DFT results

Within SevenNet-l3i5 (machine-learned potential), GaAl$_{2}$B$_{2}$N$_{5}$ (space group #160) (R3m atomic arrangement with 12% mixed pairs) is found to have an energy measured from that of the R3m ordering with an unlike-pair fraction of 25% of -0.850 meV per atom.
Within GFN1-xTB (tight binding), ordered Ga$_{0.5}$Al$_{0.5}$P (space group #160) (R3m atomic arrangement with 38% mixed pairs) is found to have an energy measured from that of the R3m ordering with an unlike-pair fraction of 25% of -8.618 meV per atom.